Simulation summary

Ba-Cu-Al compound BaCu₂Al (space group #166), +0.75% uniaxial strain along [0001] by DFT-HSE06 → average DOS within approximately ±0.2 eV of the Fermi level 0.446 states/eV per atom, mean Fermi velocity ⟨vF⟩ 6.620 10⁵ m/s, energy difference ΔE with respect to the unstrained lattice 0.290 meV/atom, stress along the uniaxial loading direction (positive for tension) 0.629 GPa
hafnium tungsten niobium silicide HfW₂NbSi₄ (space group #6) by optB88-vdW (remark: doubtful: it includes the strain energy of another functional's geometry) → heat of formation -0.21 eV/atom
calcium magnesium indium nitride CaMg₂In₂N₄ (space group #8) by HSEsol → theoretical E_gap 1.59 eV
ThSi2-type YSi₂, -1.5% uniaxial strain along [100] by DFT-r2SCAN (remark: without LO-TO splitting) → highest-frequency Γ mode without LO–TO splitting 428 cm⁻¹
BiBr3 (space group C2/m), -0.5% biaxial strain in the (001) plane by rVV10 (remark: without LO-TO splitting) → highest-frequency Γ mode without LO–TO splitting 159 cm⁻¹
antiperovskite InSc₃N by AM05 → average DOS within approximately ±0.4 eV of the Fermi level 0.459 states/eV per atom
molybdenum nitride MoN₂ (space group #187), -3% biaxial strain in the (0001) plane by PET-MAD-S 1.6 (machine-learned potential) → minimum optical phonon frequency ω_min at the Γ point (imaginary modes negative) 546.1 cm⁻¹, mean phonon thermal conductivity κph at a temperature of 300 K 218.8 W m⁻¹ K⁻¹, lattice thermal conductivity perpendicular to the c axis at room temperature 211.0 W m⁻¹ K⁻¹, c-axis phonon thermal conductivity κph at room temperature 234.5 W m⁻¹ K⁻¹, isotopically pure lattice thermal conductivity κ_pure at room temperature, averaged over x, y and z 300.6 W m⁻¹ K⁻¹
GaBNP (space group #156), -3.6% biaxial strain in the (0001) plane, other dimensions held by PBE0@PBE → theoretical direct gap Eg,dir 2.138 eV